compound, symmetry, system, theory, remark, electron effective mass [m_e], experiment
platinum diarsenide, "C2/c, #15", -, DFT (PBE), doubtful, 0.15, -
19H-carborundum, -, "(10-10) in-plane biaxial strain of +1%, no out-of-plane cell relaxation", DFT (r2SCAN), -, 0.40, unstrained SiC (phase not stated): electron mass = 0.6 m_e
ordered LiTa0.5Nb0.5O3, "R-3, #148", -, DFT (PBEsol), -, 0.61, -
ordered Rb0.5Na0.5PbCl3, "P4/mmm, #123", external pressure of 1.5 GPa, DFT (LDA), -, 0.56, -
titanium orthosilicate, "Cmmm, #65", "(010) in-plane biaxial strain of +1.5%, no out-of-plane cell relaxation", DFT (LDA), -, 0.76, -
strontium tin oxide, "Imma, #74", -, rev-vdW-DF2, -, 0.34, -
ScYO3, "R3c, #161", -2.25% [0001] uniaxial strain, DFT (PBEsol), -, 0.93, -
ordered SnS1.75Te0.25, "R3m, #160", -, DFT (PBEsol), doubtful: the gap is so narrow that the bands may be inverted, 0.38, -
AgSbHf2O6, "R3, #146", -, TPSS, -, 1.18, -
Pb2HgI6, "P3m1, #156", -, PBE+D3(BJ), -, 0.78, -
Rb2MnTe2, "Ibam, #72", "+3% shear, axes [001] and [100]", DFT (PBEsol), doubtful, 5.01, -
ordered Mg0.5Zn0.5Ga2O4, "F-43m, #216", -, DFT (PBE), -, 0.25, -